r²SCAN + SOC run on K3NaP2O6F2 in P-3m1, conduction electrons finished: thermopower at 900 K for a doping level of 1e+18 cm⁻³ = -555 μV/K, thermopower at 900 K for a doping level of 1e+19 cm⁻³ = -358 μV/K, thermopower at 900 K for a doping level of 1e+20 cm⁻³ = -173 μV/K
r²SCAN + SOC run on AlSiSe3 in P-31m, hole-type charge carriers finished: thermopower at 900 K for a doping level of 1e+18 cm⁻³ = 757 μV/K, thermopower at 900 K for a doping level of 1e+19 cm⁻³ = 559 μV/K, thermopower at 900 K for a doping level of 1e+20 cm⁻³ = 360 μV/K, thermopower at 900 K for a doping level of 1e+21 cm⁻³ = 159 μV/K
r²SCAN + SOC run on β-tridymite SiO2 in P63/mmc, electrons finished: thermopower at 900 K for a doping level of 1e+18 cm⁻³ = -573 μV/K, thermopower at 900 K for a doping level of 1e+19 cm⁻³ = -376 μV/K, thermopower at 900 K for a doping level of 1e+20 cm⁻³ = -187 μV/K
r²SCAN + SOC run on Rb2Pb(SeO4)2 in R-3m, electrons finished: thermopower at 900 K for a doping level of 1e+18 cm⁻³ = -666 μV/K, thermopower at 900 K for a doping level of 1e+19 cm⁻³ = -468 μV/K, thermopower at 900 K for a doping level of 1e+20 cm⁻³ = -275 μV/K, thermopower at 900 K for a doping level of 1e+21 cm⁻³ = -106 μV/K